Formula  Space group  System  Method  Remark  Result
CaNi₂Sn  Pmma  -  r²SCAN  -  volume per atom 18 Å3/atom
CsPt₂Bi₂(105)  I4/mmm  -  r2SCAN+rVV10  -  surface energy per unit area 0.3 J/m²
Cu₂BeGeS₄  I-4  temperature: 600, bands: hse06, carriers: holes, doping: 19  r2SCAN's bands fitted to HSE06's (with spin-orbit coupling)  -  input bandgap (HSE06+SOC) 2.20 eV
BeInAlTe₄  I-4  -  r²SCAN  -  volume per atom 31 Å3/atom
LiLuTeS  P3m1  -  HSE06  -  computed bandgap 2.5 eV
LiInTeS  I2₁2₁2₁  -  perturbation theory (r2SCAN)  -  ε∞ (AMSET input) 5.8
Sc₆Bi₅Te  P-62m  -  r²SCAN  -  net magnetic moment μ 0.0 Bohr magnetons per atom
Li₂MgH₄(110)  Cmmm  -  r2SCAN+rVV10  may be polar  surface energy per unit area 1.3 J/m²
MgTa₂O₆  Pbcn  gap: HSE06, wavelength: 800, thickness: 500  r2SCAN with independent particles and HSE06's gap, at 800 nm  -  sub-direct-gap refractive index n(800 nm) 2.05; birefringence Δn at 800 nm for a photon energy below the direct gap 0.070
Cr2UO6  P-31m  -  r2SCAN+U  -  maximum local magnetic moment 2.36 μ_B; saturation magnetisation μ_0M_s 0.00 T; magnetic energy difference ΔE = E_other − EFM (lowest-energy other order) -39 meV per magnetic atom
karrooite (MgTi₂O₅)  Cmcm  -  r2SCAN's bands fitted to HSE06's (with spin-orbit coupling)  -  input bandgap (HSE06+SOC) 4.45 eV
Ho₃Cu₄Ge₄  Immm  -  r²SCAN  -  bulk resistivity at room temperature 20 μΩ cm